Calculated properties

Compound & System & observed & Method & Remark & Result \\
\hline
tetragonal calcium chloride & - & CaCl2 (Pnnm): band gap = 10.5 eV (single crystal, XPS and quantum yield) & vdW-DF & - & calculated widest gap in the density of states around E$_F$ 5.349 eV; calculated HOMO-LUMO energy gap ΔE$_{HL}$ 5.349 eV \\
2H-copper aluminum oxide & Co$_{Cu}$ defect, 1/8 substitution & - & SCAN0 & doubtful: the cell isn't fully relaxed & calculated widest gap in the density of states around E$_F$ 3.751 eV; calculated HOMO-LUMO energy gap ΔE$_{HL}$ 3.751 eV; total spin moment m$_s$ of the cell 2 μB; maximum atom-resolved spin moment 2.046 μB \\
beta-aluminum titanate & Ge$_{O}$ defect (next to 3 Al and 1 Ti), 1/30 substitution & - & MS2 & - & calculated widest gap in the density of states around E$_F$ 2.102 eV; calculated HOMO-LUMO energy gap ΔE$_{HL}$ 1.417 eV \\
zinc-blende aluminum antimonide & W$_{Al}$ defect, 1/27 substitution & undoped AlSb (F-43m): band gap = 1.6 eV (300 K) & DSH & doubtful & calculated widest gap in the density of states around E$_F$ 0.931 eV; calculated HOMO-LUMO energy gap ΔE$_{HL}$ 0.931 eV \\